First-principles data

When solid Cr(C13H15)2 (C13H15 has SMILES CC(C)(C)[c-]1ccc2ccccc21) (molecular crystal, space group P21/c, 2 formula units per primitive cell) is calculated with r2SCAN-D4//rev-vdW-DF2 (remark: the same calculation in rev-vdW-DF2 missed its lab check on differences between like compounds), the electronic sublimation energy (no vibrational corrections) is 130.7 kJ mol⁻¹, the heat of sublimation at 298 K is 126.8 kJ mol⁻¹ and the dispersion component (D4) of the static energy of sublimation is 89.5 kJ mol⁻¹.

When an O atom (bonded to 3 Ga at 1.89 to 1.92 Å) (the lower in coupling of 2 such) in amorphous Ga₂O₃ (pristine, quenched model 8) is calculated with r2SCAN with semicore states (remark: such values missed their lab check; a learned potential made the glass), the C_Q(¹⁷O) is 5.59 MHz.

We ran LC-ωPBE-D3(BJ)/SMD//B3LYP-D4 on the aqueous Ge–O cleavage reaction between F⁻ and Ge(OH)₃-OSiH₃ (a molecular model of the oxide of SiGe) (associative pathway, 2 additional explicit waters, etchant concentration 1 mol/L) (remark: this method missed its lab check) and found that its overall free-energy barrier ΔG‡ (25 °C, largest climb from the reactants or any earlier minimum) is 55.9 kJ mol⁻¹ and its decadic logarithm of the Eyring–Polanyi rate per bond in s⁻¹ at 25 °C with etchant at 1 mol dm⁻³ is 3.0.

When an N atom (in a molecule with no bond to the surface; bonded to H and 2 C) of intact adsorbed pyrrole on a-HfO₂ with OH coverage of 6.7 nm⁻² (surface concentration Γ = 0.84 nm⁻²) is calculated with r2SCAN ΔSCF on r2SCAN+rVV10 geometries (remark: its lab check passed, but had no case like this; one small patch, and a learned potential made the glass), the binding energy Eb of the nitrogen 1s level with respect to the vacuum level of the surface without adsorbates (calibrated to one measured line) is 405.23 eV.

When the hydrogen-silver pair (Hᵢ–Ag(Zn)) in wurtzite zinc oxide (lowest-energy configuration for each charge state) is calculated with DD-r2SCAN (remark: not checked against measurements), the relaxation volume of the defect with charge 0 is 12.4 Å3, the dE_f/dε for biaxial strain in the (001) plane, tension positive, q = 0 is -117 meV/%, the strain derivative of the defect formation energy for uniaxial stress along [100] (tensile strain positive), charge state 0, minimum over defect orientations is -32 meV/% and the highest slope of formation energy vs. tensile strain among defect orientations, uniaxial stress along [100], charge 0 is -32 meV/%.

When N on S's site next to Nb on W's site in 2H-WS2 (P63/mmc) (2H polytype, at the measured lattice, charge 0, Cs symmetry, local vibrational mode: the 3rd highest of 5) is calculated with RPBE, the mode frequency (harmonic) is 575 cm-1.

When S trapped at a vacancy of Pt in platinum dialuminide (Fm3̄m) (S coordination: 8 Al, incl. E_f(V_Pt) vs. elemental Pt, S source: S₂ gas) is calculated with r2SCAN (remark: not checked against measurements), the E_sol (no ZPE) is 0.65 eV and the ZPE-corrected solution energy is 0.65 eV.

We ran r2SCAN on an O atom (neighbours Zn at 1.93 Å (which has 4 O), In at 2.09 Å (6 O), In at 2.13 Å (5 O); 2.51 Å from the defect) at an O vacancy with one H 2.6 Å away (charge -1; as H on metal; the missing O was bonded to 2 In and 2 Zn; the metals nearest to the vacant site are Zn at 1.6 Å, In at 1.9 Å, In at 2.1 Å, Zn at 2.5 Å and Zn at 3.5 Å) in amorphous In-Ga-Zn-O (In:Ga:Zn = 2:1:1) (remark: such values missed their lab check; a learned potential made the glass; metals trap two of the electrons, and in HSE06 such forms are almost never as stable as charge +1) and found that its C_Q(¹⁷O) is 4.30 MHz and its electric field gradient asymmetry parameter is 0.26.